Computed values

hybrid DFT (HSE06) run on interstitial O in a-InGaZnO4 at a reduced density of 5.24 g/cm³, site of a peroxide dumbbell at defect charge 0, one O lying 1.86 Å from Ga and 2.18 Å from In, its partner 2.02 Å from Zn and 2.18 Å from In (remark: a learned potential made the glass; not checked against measurements, and a related check on crystals missed; the RPA puts such levels lower in energy; one site in one model) finished: (0/2-) level's depth below the conduction band minimum = 0.89 eV